Calculated properties

When AlB2-type CaGa2 is calculated with r2SCAN (remark: the lattice has imaginary phonons at 295 K in one or more functionals), the lattice constant a is 4.244 Å and the lattice constant c is 4.389 Å. In experiments on it, a = 4.314, c = 4.314 Å (AlB2 type). We ran ωB97X-D3(BJ) on gaseous AsI⁺ (doublet, cation of: arsenic monoiodide) and found that its Hirshfeld charge on the As atom is 0.59 e, its Hirshfeld charge on the I atom is 0.41 e, its Hirshfeld spin population on the As atom is 0.84 and its Hirshfeld spin population on the I atom is 0.16. When Ti(CH3)Cl2* → TiCl2* + CH3* on the Al-terminated γ-TiAl (110) surface is calculated with harmonic transition-state theory on r²SCAN+rVV10//rev-vdW-DF2 (remark: the same calculation in rev-vdW-DF2 missed its lab check on barriers; the energy of spin polarization is rev-vdW-DF2's; the saddle has no imaginary mode on a rigid slab; the saddle is mainly another motion than the bond's breaking; the slab's lower magnetic state isn't used), the log10 of the forward rate constant in s⁻¹ (200 °C) is 5.4, the log10 of the forward rate constant in s⁻¹ (300 °C) is 6.7, the log10 of the forward rate constant in s⁻¹ (400 °C) is 7.7 and the log10 of the backward rate constant in s⁻¹ (300 °C, per site at unit coverages) is 8.5. We ran CCSD(T)//ωB97X-D3(BJ) on the dissociative attachment process e + O2CH → O + HCO⁻ in the gas phase (parent molecule: the neutral radical of the formato ligand) (remark: not checked against measurements) and found that its thermochemical threshold energy at 0 K is 3.81 eV. We ran rev-vdW-DF2 on the reaction hfac* + HI* → Hhfac* + I* on Rh(111) (Hhfac: hexafluoroacetylacetone (enol), hfac: hexafluoroacetylacetonate) and found that its I-H distance in the transition state (breaking bond) is 1.69 Å, its O-H distance in the transition state (forming bond) is 2.12 Å, its magnitude of the transition state's imaginary frequency (rigid slab) is 34 cm-1, its net Bader charge on the adsorbate in the transition state is -0.87 e and its zero-point correction to the forward barrier is 0.00 eV. When the O_i defect in orthorhombic titanium disilicide in Cmcm, orthorhombic (lowest-energy site, O coordinated by 2 Si and 2 Ti, O from H2O with H2 as by-product) is calculated with r²SCAN+rVV10 on rescaled r²SCAN geometries (remark: not checked against measurements), the solution energy (without zero-point energy) is 1.73 eV and the solution energy (with zero-point energy from r2SCAN) is 1.52 eV. When the reaction [C4H9S]* + Hf(NMe2)4 → NMe2* + [C4H9S]Hf(NMe2)3 (Hf(NMe2)4 = tetrakis(dimethylamido)hafnium) at a full inhibitor layer of butanethiol (bound by BuSH + OH* → C4H9S* + H2O; 3.1 per nm²) on amorphous Ta2O5 with 4.7×10¹⁴ OH/cm² (1.27 nm² slab cell, gas phase at 10 Pa) is calculated with transition-state theory on optB88-vdW//r²SCAN+rVV10 (remark: not checked against measurements; no saddle was found; one patch of a glass that a learned potential made; the products lie above the transition state; the slab has a lower form; with estimated vibrations), the log10 of the reaction probability per collision (250 °C) is -1.0. When the gas-phase reaction Ti(tBu)Cl3 → TiHCl3 + Me2C=CH2 is calculated with ωB97M-V//PBE0-D3(BJ) (remark: not checked against measurements), the reaction enthalpy at 298 K is 130.1 kJ/mol, the Gibbs energy of reaction at 298 K and 1 bar is 79 kJ/mol, the Gibbs energy of reaction at 500 K and 1 bar is 43 kJ/mol and the Gibbs energy of reaction at 700 K and 1 bar is 7 kJ/mol. When MoOF4 adsorbed on Mo(111) is calculated with detailed balance with unit sticking on optB88-vdW//rev-vdW-DF2 (remark: the same calculation in rev-vdW-DF2 missed its lab check on binding energies; some starts fell apart, so it may be short-lived), the log10 of the desorption rate constant in s⁻¹ (200 °C) is -31.9, the log10 of the desorption rate constant in s⁻¹ (300 °C) is -23.2 and the log10 of the desorption rate constant in s⁻¹ (400 °C) is -17.2. When randomly placed O atoms on C sites in WC in P-6m2 (5.9 per 100 lattice sites, or 12% of the C sites) is calculated with r²SCAN on PBEsol geometries, the rough share of the projected density of states at the Fermi level (on W) is 97 %, the rough share of the projected density of states at the Fermi level (on C) is 1 % and the rough share of the projected density of states at the Fermi level (on O) is 2 %. When Sn-doped rutile TiO2 (4 Sn replacing Ti in 8 formula units) (SQS, no configurational averaging, zero stress, space group: Cm) is calculated with r²SCAN+rVV10 (remark: not checked against measurements), the effective coordination number of Sn is 6, the largest displacement of Sn from its ideal site is 0.04 Å and the largest displacement of O from its ideal site is 0.10 Å. We ran r²SCAN-D4//ωB97X-D3(BJ) on the process ZnH(g) + e⁻ → Zn⁺(g) + H(g) + 2e⁻ (remark: not checked against measurements) and found that its thermochemical threshold energy at 0 K is 10.52 eV.